Calculated properties

According to CCSD(T)//ωB97X-D3(BJ), the dissociative attachment process e + BH(AsH₃) → H⁻ + B(AsH₃) in the gas phase (remark: not checked against measurements; a ground state's spin is unsure; a species has a lower, rearranged form; the neutral has a lower form) has a 0 K thermochemical threshold energy of 2.77 eV. At the B2GP-PLYP-D3(BJ)//ωB97X-D3(BJ) level, electron-impact cracking of TiF₂(NH₂) gas to TiF(NH₂)⁺ + F + 2e⁻ (remark: not checked against measurements) shows a 0 K thermochemical threshold energy of 13.50 eV.